amorphous InGaZnO4, O atom (bonded to 1 In, 1 Ga and 1 Zn at 1.86 to 2.11 Å), defect-free, quenched sample 8 / r²SCAN (remark: such values missed their lab check; a learned potential made the glass) / ¹⁷O quadrupole coupling constant (C_Q) 4.37 MHz / electric-field-gradient (EFG) asymmetry η 0.73
gaseous Sb(NH2)⁻, doublet, anion of: amidoantimony / ωB97X-D3(BJ) / zero-point energy E_ZP 0.657 eV
pristine W(110), tetraisopropoxohafnium adsorbed, supercell area of 1.48 nm² / optB88-vdW//r2SCAN+rVV10 (remark: not checked against measurements) / molecular E_ads, negative for exothermic adsorption -3.57 eV
reaction of aqueous HF with Si(GeH3)(SiH3)(OH)-H (a cluster model of SiGe) that breaks the Si-H bond, 1 M etchant, 3 more waters treated explicitly, associative channel / r2SCAN-D4/SMD//B3LYP-D4 (remark: this method missed its lab check) / ΔG_RC relative to isolated reactants (T = 25 °C) 18.6 kJ mol⁻¹ / Gibbs free energy of the first transition state (Si-F bond formation and 2 H transfers) relative to the separated reactants at 25 °C 53.1 kJ mol⁻¹ / ΔG_IM relative to the sum of the isolated reactants (adduct intermediate, T = 25 °C) 43.9 kJ mol⁻¹ / G(TS2) − G(separated reactants) for the Si–H bond-breaking and H-transfer step at 25 °C 50.7 kJ mol⁻¹ / ΔG(separated reactants → product complex) at 25 °C -70.8 kJ mol⁻¹
amorphous InGaZnO_x (In/Ga/Zn molar ratio 2/1/2), Zn atom (bonded to 4 O; 3.95 Å from the defect) at an O vacancy (charge 0; the missing O was bonded to 1 In, 1 Ga and 1 Zn; nearest metals Ga at 1.6 Å, Zn at 1.6 Å, In at 2.0 Å, In at 3.5 Å and Ga at 3.6 Å) / HSE06 on r2SCAN geometries (remark: such values missed their lab check; a learned potential made the glass) / ⁶⁷Zn C_Q 31.0 MHz
Ir (Fm-3m, #225), triaxial tension, σ_1 = σ_2 = σ_3 / RPBE (remark: past the first instability in r2SCAN) / negative pressure −P at an average linear strain of 8% 41.6 GPa / negative pressure −P at an average linear strain of 10% 44.4 GPa / negative pressure −P at an average linear strain of 12% 45.5 GPa / negative pressure −P at an average linear strain of 14% 45.4 GPa / negative pressure −P at an average linear strain of 16% 44.4 GPa
Σ5 (310)[001] symmetric tilt grain boundary in bcc Fe / r²SCAN (remark: this method missed its lab check; r2SCAN probably overstates its magnetism) / grain-boundary energy, γ_GB 1.430 J/m2 / BFV (boundary free volume per unit area) 0.35 Å
amorphous HfO2 with 6.7 OH per nm², C atom (in C5HF6O2; bonded to 3 F and C; one of 2 alike) of reacted hexafluoroacetylacetone (enol) (split into C5HF6O2 (on Hf) and H (on O)), coverage 0.84 per nm² / r2SCAN+rVV10 (remark: one small patch, and a learned potential made the glass; other products may be lower) / shortest C-F bond distance 1.33 Å / longest C–F bond 1.35 Å / C–C bond length 1.55 Å / z − z(top heavy atom of the adsorbate-free surface) 0.5 Å
thiophene adsorbed on bare θ-TaN(0001), ending in Ta, coverage 1.12 per nm², reacted: split into 2 × C2H2 (on Ta) and S (on Ta), 1 C-C and 2 S-C bonds opened / r2SCAN+rVV10 (remark: this method missed its lab check; the surface is metastable, as it has a lower form; other products may be lower) / reactive adsorption energy from the gas (negative if exothermic) -10.90 eV
a-Al2O3 (7.2 OH/nm²), MoOF4 adsorbed on a full inhibitor layer of acetic acid (bound by AcOH + OH* → C2H3O2* + H2O; 5.4 per nm²), less one molecule per cell,, supercell area of 1.11 nm² / optB88-vdW//r2SCAN+rVV10 (remark: not checked against measurements; a better pose may have been missed; includes a rearrangement of the surface; one patch of a glass that a learned potential made; the reference layer relaxed to a lower form; the slab has a lower form) / molecular E_ads, negative for exothermic adsorption -1.03 eV
vacuum-separated Hf0.5Zr0.5O2 (101) slab containing 6 cation planes and constructed from the tetragonal structure (space group P42/nmc), indexed on a 3.6 × 3.6 × 5.2 Å cell, Hf and Zr in alternate planes, bare, doped with 1 Sr for Hf and 1 O vacancy per 45 Å² cell, dopants in the second cation layer / r2SCAN+rVV10 (remark: not checked against measurements; the doped film is only metastable) / solution energy with chemical potentials set by B1 SrO and m-HfO2 -0.774 eV per Sr / E_vac offset change vs. undoped film (dopant-side face − far face) -0.94 eV
thulium-doped Hf0.5Zr0.5O2 in the polar Pca2_1 phase, Tm on 18.8% of cation sites with compensating V_O on 4.69% of O sites, fully relaxed, single Hf13Zr13Tm6O61 SQS / PBEsol (remark: the polar phase is strongly distorted) / orientationally averaged static dielectric constant, clamped cell 26.0 / static dielectric constant for E ∥ a (long axis), clamped cell 22.3 / static dielectric tensor component ε_22 at constant strain 26.0 / ε_c at fixed strain (static, polar axis) 29.8
gallium arsenide (GaAs) (F-43m, #216), Zr on Ga's site at the antiphase boundary on (110), with an in-plane translation away from the ideal structure, q = +1 / PBEsol on rescaled r2SCAN geometries (VASP) (remark: not checked against measurements) / segregation energy at the site closest to the fault plane (negative = bound) 0.317 eV / E_seg at the most stable site near the fault, negative for binding -0.067 eV
α-quartz SiO2, F_{O}–V_{Si} complex, charge -2, spin 1/2, about C1 symmetry, nucleus: Si with 4 O at 1.60 to 1.65 Å, 1.6 Å from the atom with the most spin / r2SCAN on HSE06 geometries (remark: HSE06, which gave the structure, may spread the hole too far; the isotropic part lacks core polarization) / isotropic hyperfine constant a(²⁹Si) 33.2 MHz / ²⁹Si anisotropic HFCC A_aniso (A∥ = A_iso + 2A_aniso) -1.75 MHz
cubic zinc-blende Al0.75Sc0.25N with 2.08% of the cations substituted by In, fully relaxed, single Al35Sc12InN48 SQS / PBEsol (remark: not checked against measurements) / lattice parameter a 4.506 Å
bare Mo(110) surface, N atom (bonded to 3 Si, and to Mo of the surface) of intact adsorbed trisilylamine, surface coverage 0.89 nm⁻² / r2SCAN ΔSCF on r2SCAN+rVV10 geometries (remark: its lab check passed, but had no case like this; partly dissociated, with a bond stretched by over 18%; at best metastable, as a reacted form is lower) / binding energy of the N 1s photoemission line (zero at the Fermi level, calibrated using one measured line) 397.37 eV